crystal, space group, case, theory, density of states N(E) averaged over approximately EF ± 0.2 eV [states/eV per atom], elastic strain energy [meV/atom], average of the two in-plane principal stresses (tension taken as positive) [GPa]
Pb₄C₃Ge, Amm2, "(010) biaxial strain, ε = -1%", rev-vdW-DF2, 0.190, 1.663, -1.165